Calculated properties

Crystal & Case & Theory & Remark & 0 K thermochemical threshold energy [eV] \\
\hline
electron-induced dipolar dissociation of gaseous SnHBr$_{3}$ into Br⁻ and SnHBr$_{2}$⁺ & - & PBE0-D3(BJ)//ωB97X-D3(BJ) & not checked against measurements & 7.83 \\
the gas-phase dissociative ionization e⁻ + Ni(MeCp)2 → Ni(MeCp)⁺ + MeCp + 2 e⁻ & - & B2GP-PLYP-D3(BJ)//ωB97X-D3(BJ) & not checked against measurements; a ground state's spin is unsure & 10.25 \\
the gas-phase ion-pair formation e⁻ + HfF3(NMe2) → HfF2(NMe2)⁺ + F⁻ + e⁻ & - & PBE0-D3(BJ)//ωB97X-D3(BJ) & not checked against measurements & 10.33 \\
gas-phase dissociative ionization e⁻ + MeC≡CMe → CH3CCCH2 + H⁺ + 2 e⁻ & parent molecule: 2-butyne & CCSD(T)//ωB97X-D3(BJ) & - & 17.46 \\
the gas-phase ion-pair formation e⁻ + c-C4H6F2 → C4H5F2⁺ (SMILES FC1(F)[CH]CC1) (rearranged) + H⁻ + e⁻ & parent molecule: 1,1-difluorocyclobutane & CCSD(T)//ωB97X-D3(BJ) & not checked against measurements & 10.77 \\
gas-phase dissociative electron attachment e⁻ + InH2(OSiMe3) → InH2 + OSiMe3⁻ & - & PBE0-D3(BJ)//ωB97X-D3(BJ) & not checked against measurements & 1.20 \\
gas-phase dissociative electron attachment e⁻ + Ga(OEt)2 → Ga(OEt) + OEt⁻ & - & CCSD(T)//ωB97X-D3(BJ) & not checked against measurements & -0.08 \\
gas-phase ion-pair formation e⁻ + YCl2(OMe) → YCl2⁺ + OCH3⁻ + e⁻ & - & r2SCAN-D4//ωB97X-D3(BJ) & not checked against measurements & 10.00 \\
the gas-phase dissociative electron attachment e⁻ + B(O)Me → BO⁻ + CH3 & - & ωB97M-V//ωB97X-D3(BJ) & not checked against measurements & 2.36 \\
loss of F⁻ from RuHF on gas-phase electron attachment to leave neutral RuH & - & r2SCAN-D4//ωB97X-D3(BJ) & not checked against measurements; a ground state's spin is unsure & 1.25 \\
the gas-phase dissociative ionization e⁻ + CaBr2 → CaBr + Br⁺ + 2 e⁻ & - & CCSD(T)//ωB97X-D3(BJ) & not checked against measurements & 16.05 \\
the gas-phase dissociative ionization e⁻ + ZnMe(SMe) → Zn(SMe) + CH3⁺ + 2 e⁻ & - & PBE0-D3(BJ)//ωB97X-D3(BJ) & not checked against measurements & 12.98 \\